We ran PBEsol on TiAu5 (space group No. 189) and found that its resistivity ρ at 300 K is 23.5 μΩ·cm. When Ti2WPt (space group No. 225) (lattice fixed to that of Ti2WCu) is calculated with r²SCAN, the resistivity ρ at 300 K is 12.9 μΩ·cm. We ran r²SCAN on Ti5MoAu2 (space group No. 115) and found that its resistivity ρ at 300 K is 54.2 μΩ·cm. When fcc Ir (-1.6% isotropic strain within the (111) plane) is calculated with PBEsol, the resistivity ρ at 300 K is 3.9 μΩ·cm. Experimentally, unstrained Ir (fcc, Fm-3m) has a resistivity of 5.3 μΩ cm (273 K). When HfAl2Si (space group I-4m2) is calculated with PBEsol, the resistivity ρ at 300 K is 18.4 μΩ·cm. When Ru2CuAl (space group No. 123) is calculated with r²SCAN, the resistivity ρ at 300 K is 11.7 μΩ·cm. We ran PBEsol on Au5Al (space group No. 123) (lattice fixed to that of Pt5Al) and found that its resistivity ρ at 300 K is 4.4 μΩ·cm. We ran PBEsol on Mg3Sc2Ru (space group No. 123) and found that its resistivity ρ at 300 K is 9.7 μΩ·cm. We ran PBEsol on rock-salt HfN (space group No. 225) (shear strain of +1.8% between the [110] and [001] directions) and found that its resistivity ρ at 300 K is 11.1 μΩ·cm. Measurements on unstrained HfN (fcc, Fm-3m) find a resistivity of 33 μΩ cm. We ran PBEsol on MgAgPdAu (space group No. 47) and found that its resistivity ρ at 300 K is 4.0 μΩ·cm. We ran PBEsol on HfZrSn (space group No. 107) and found that its resistivity ρ at 300 K is 43.3 μΩ·cm. When rock-salt NbC (-1% isotropic strain within the (110) plane) is calculated with PBEsol, the resistivity ρ at 300 K is 16.7 μΩ·cm. In experiments on unstrained NbC (Fm-3m), the resistivity is 51.1 μΩ cm (298 K). We ran PBEsol on ordered IrIn0.5Ga0.5 (space group No. 123) and found that its resistivity ρ at 300 K is 6.9 μΩ·cm. We ran r²SCAN on ZrPtSi2 (space group R-3m) and found that its resistivity ρ at 300 K is 21.6 μΩ·cm. When Sc2GeTe (space group No. 194) is calculated with r²SCAN (remark: doubtful), the resistivity ρ at 300 K is 29.7 μΩ·cm. We ran PBEsol on Nb3Mo2Ru (space group No. 123) and found that its resistivity ρ at 300 K is 14.8 μΩ·cm. When Ti5Mo3 (space group No. 65) is calculated with r²SCAN, the resistivity ρ at 300 K is 43.5 μΩ·cm. When ZrVN2 (space group P-6) is calculated with r²SCAN, the resistivity ρ at 300 K is 110.5 μΩ·cm. We ran PBEsol on TaMoN2 (space group No. 174) and found that its resistivity ρ at 300 K is 63.6 μΩ·cm. When Zr3Si5 (space group No. 189) is calculated with r²SCAN, the resistivity ρ at 300 K is 54.7 μΩ·cm. When TiNbN2 (space group Pmma) is calculated with PBEsol, the resistivity ρ at 300 K is 24.1 μΩ·cm. When MgNiCuSn (space group F-43m) is calculated with PBEsol, the resistivity ρ at 300 K is 10.0 μΩ·cm. When RuCo2NiSi8 (space group No. 123) (+3% isotropic strain within the (001) plane) is calculated with r²SCAN, the resistivity ρ at 300 K is 36.5 μΩ·cm. When AgCu (space group No. 166) is calculated with r²SCAN, the resistivity ρ at 300 K is 2.9 μΩ·cm.